DD-PBE0 on HSE06 geometries gives a vacancy of O in rutile GeO2 (space group P42/mnm) (charge +1, spin 1/2, about C2v symmetry, nucleus: Ge with 5 O at 1.82 to 1.90 Å, with the most spin, mean of 2 alike) (remark: this charge is never the stable one) a C_Q(⁷³Ge) of 18.3 MHz and a N↑ − N↓ in the atom's Voronoi cell of 0.219 electrons. HSE06 predicts that a Ge-for-Si substitution neighboring a Si vacancy defect in β-Si3N4 (charge -1, spin 1/2, about C1 symmetry, nucleus: Ge with 4 N at 1.80 to 1.87 Å, part of the defect, 3.73 Å from the atom with the most spin) has a C_Q(⁷³Ge) of -42.9 MHz, an EFG asymmetry (V_xx − V_yy)/V_zz of 0.59 and a N↑ − N↓ in the atom's Voronoi cell of 0.000 electrons.